Computed values

When Sr2ZrAlO6 (space group Fm-3m) is calculated with HSE06, the density of states within about 0.2 eV of the Fermi level is 0.379 states/eV per atom.